Simulation summary

According to HSEsol, a vacancy of Al in α-Al2O3 (R-3c) (in its lowest form at each charge) (remark: not checked against measurements) has a lowest principal elastic dipole moment at charge -3 and EF = Ev (positive sign: defect expands the lattice) of -2.1 eV, an intermediate principal value of the elastic dipole tensor (positive = expansive) for charge state -3, Fermi level at the VBM of 16.5 eV and a largest principal value of the elastic dipole tensor in charge state -3 with the Fermi level at the VBM (positive for lattice expansion) of 16.5 eV.
According to HSE06, a V_O-V_Ga pair in InGaZnO4 (IGZO) (P2/m, monoclinic) (Ga and Zn ordered in rows, charge 0, spin 1/2, on the O site with 2 Ga and 2 Zn at a mean 1.99 Å, about C1 symmetry, nucleus: Ga with 5 O at 1.87 to 2.17 Å, 1.88 Å from the atom with the most spin) (remark: the isotropic part lacks core polarization) has a principal value of A(⁶⁹Ga) closest to zero of -94.6 MHz, a ⁶⁹Ga A-tensor eigenvalue of intermediate magnitude of -95.8 MHz and a largest-magnitude principal value of the ⁶⁹Ga hyperfine tensor of -97.6 MHz.
At the PBE0-D3(BJ)//ωB97X-D3(BJ) level, the gas-phase dissociative electron attachment e⁻ + MoO(acac) → Mo(acac)⁻ + O (acac: acetylacetonato) (remark: not checked against measurements; a ground state's spin is unsure) shows a thermochemical threshold Eth(0 K) of 6.12 eV.
According to harmonic transition-state theory on RPBE//rev-vdW-DF2, the reaction (CH3)3CNH2* → CH3C(CH2)(CH3)NH2* + H* on Ir(111) precovered with 11.6 F per nm² (1.03 nm² cell) (remark: any barrier to entering the layer is left out; may be too fast, as any rise to the separated fragments isn't counted) has a log10(sr) at 300 °C, with sr the reactive sticking coefficient without blocking by the layer of 0.0.
According to CCSD(T)//ωB97X-D3(BJ), the gas-phase dissociative ionization e⁻ + B(GeH3)Cl2 → B(GeH3)Cl⁺ + Cl + 2 e⁻ (remark: not checked against measurements) has a thermochemical threshold Eth(0 K) of 11.85 eV.
According to CCSD(T)//ωB97X-D3(BJ), dissociative attachment (e + Zn(NH2) → NH2⁻ + Zn, gas phase) (remark: not checked against measurements) has a thermochemical threshold Eth(0 K) of 0.33 eV.
According to rev-vdW-DF2, a parallel bilayer van der Waals heterostructure of SnS2 on ZrS2 undergoing interlayer sliding from AbC AbC to AbC BcA (site letters run upward, cations lowercase and anions uppercase, layers constrained to equal in-plane lattice constants) (remark: not checked against measurements) has a lattice constant of 3.667 Å, a change in the electrostatic potential offset (upper vacuum plateau minus lower) of -32.6 mV and a switchable 2D polarization (half the absolute change in out-of-plane dipole moment per unit area) of 0.144 pC/m.
At the r²SCAN level, Sb_Ga at the (111) intrinsic stacking fault in GaN (gallium nitride) (F-43m, cubic) (q = 0) shows a Bader charge on Sb at the site closest to the fault plane of 1.59 e, a dNN(Sb), site closest to fault plane of 2.131 Å, a QTAIM charge of Sb at a site remote from the fault of 1.60 e, a Sb nearest-neighbour distance far from the fault plane of 2.141 Å and a V_rel (far from the fault) of 10.6 Å3.
According to r²SCAN, N on Si's site next to S on Si's site in diamond cubic Si (Fd-3m) (charge +1, C3v symmetry, atom: the defect's S, with 3 Si as neighbours) has an ωE (stiffest axis, all other atoms clamped) of 287 1/cm, an Einstein-oscillator wavenumber ν̃_E for one atom vibrating along its second-stiffest axis in an otherwise rigid lattice of 285 1/cm and a lowest principal Einstein frequency of the atom with the rest of the lattice held fixed of 216 1/cm.
According to harmonic transition-state theory on rev-vdW-DF2, the reaction Mo(C2H4)I3* → MoI3* + C2H4* on Mo(110) (remark: this method missed its lab check on barriers; the barrier may be far too high, as the path may not begin at the reactant's lowest pose; only an estimate, as no saddle converged) has a log10(kf/s⁻¹) at 200 °C of 6.8, a log10(kf/s⁻¹) at 300 °C of 7.9 and a log10(kf/s⁻¹) at 400 °C of 8.7.
At the r2SCAN ΔSCF on r2SCAN+rVV10 geometries level, a C atom (bonded to 3 H and C; C-C 1.53 Å; one of 2 alike) of intact adsorbed Hf(NEtMe)4 on OH-terminated amorphous SiO2 (4.1 OH nm⁻²) (adsorption density 0.69 nm⁻²) (remark: not checked against measurements; one small patch, and a learned potential made the glass; the surface is metastable, as it has a lower form; at best metastable, as a reacted form is lower) shows a C 1s core-level shift vs. C bound to 3 H and another C in gas-phase TEMAH of 0.30 eV, an initial-state part of the C 1s shift (relative to C bonded to 3 H and C in gaseous Hf(NEtMe)4) of 1.01 eV and a final-state (screening) part of the C 1s shift (relative to C bonded to 3 H and C in gaseous Hf(NEtMe)4) of -0.71 eV.
According to scalar-relativistic r2SCAN, the Xe–La pair (neutral atoms, isolated) (unrestricted formalism, lowest electronic state obtained) has a ⟨S²⟩ at 1.4 Å of 8.76, a ⟨S²⟩ at 1.5 Å of 8.76, a ⟨S²⟩ at 1.6 Å of 3.77, a ⟨S²⟩ at 1.8 Å of 0.76, a ⟨S²⟩ at 2 Å of 0.76 and a ⟨S²⟩ at 2.2 Å of 0.77.